monoclinic HfZr2TiSi3Ge (Pm); PET-OMAD-S (machine-learned potential); atomic volume: 16.8 Å3/atom
monoclinic HfZr2TiSe8 (P2/m); rev-vdW-DF2; atomic volume: 24.3 Å3/atom